Simulation summary

compound, space group, theory, result
Ba₂Au₃ZnIn₄, P-4m2, DFT (r2SCAN), number of electrons in occupied 5s states per In atom 1.5; DOS-weighted average of E − E_F over occupied In 5s states -5.37 eV; number of electrons in occupied 5p states per In atom 2.6; DOS-weighted average of E − E_F over occupied In 5p states -2.48 eV
Ba₂AgIn₃Al₄, P-4m2, DFT (r2SCAN), number of electrons in occupied 5p states per Ba atom 5.9; DOS-weighted average of E − E_F over occupied Ba 5p states -13.66 eV; number of electrons in occupied 4d states per Ag atom 9.8; DOS-weighted average of E − E_F over occupied Ag 4d states -4.99 eV; number of electrons in occupied 5s states per In atom 1.1; DOS-weighted average of E − E_F over occupied In 5s states -6.02 eV
La₂Pd₄GaAs₃, P-4m2, DFT (r2SCAN), number of electrons in occupied 4p states per As atom 3.6; DOS-weighted average of E − E_F over occupied As 4p states -3.76 eV
Rb₁₀Se₄S, I4/m, r²SCAN+rVV10, number of electrons in occupied 4p states per Rb atom 6.0; DOS-weighted average of E − E_VBM over occupied Rb 4p states -10.71 eV; number of electrons in occupied 4p states per Se atom 5.4; DOS-weighted average of E − E_VBM over occupied Se 4p states -0.27 eV; number of electrons in occupied 3p states per S atom 5.4; DOS-weighted average of E − E_VBM over occupied S 3p states -0.28 eV
LaInIrO6, P-31c, DFT (r2SCAN), number of electrons in occupied 5d states per La atom 1.0; DOS-weighted average of E − E_VBM over occupied La 5d states -3.19 eV; number of electrons in occupied 4f states per La atom 0.2; DOS-weighted average of E − E_VBM over occupied La 4f states -2.12 eV; number of electrons in occupied 5s states per In atom 0.5; DOS-weighted average of E − E_VBM over occupied In 5s states -4.98 eV
La₂TiIr₃Ge₄, P-4m2, DFT (r2SCAN), number of electrons in occupied 5d states per Ir atom 8.1; DOS-weighted average of E − E_F over occupied Ir 5d states -2.83 eV; number of electrons in occupied 4s states per Ge atom 1.4; DOS-weighted average of E − E_F over occupied Ge 4s states -9.13 eV; number of electrons in occupied 4p states per Ge atom 2.9; DOS-weighted average of E − E_F over occupied Ge 4p states -3.46 eV
Sc₄Au₂ZnGa, R-3m, DFT (r2SCAN), number of electrons in occupied 4s states per Ga atom 1.3; DOS-weighted average of E − E_F over occupied Ga 4s states -6.55 eV; number of electrons in occupied 4p states per Ga atom 2.9; DOS-weighted average of E − E_F over occupied Ga 4p states -2.31 eV
cubic dirubidium hexafluoromanganate, -, r²SCAN+U, number of electrons in occupied 4p states per Rb atom 6.0; DOS-weighted average of E − E_VBM over occupied Rb 4p states -6.53 eV; number of electrons in occupied 3d states per Mn atom 4.6; DOS-weighted average of E − E_VBM over occupied Mn 3d states -2.99 eV; number of electrons in occupied 2p states per F atom 5.6; DOS-weighted average of E − E_VBM over occupied F 2p states -1.51 eV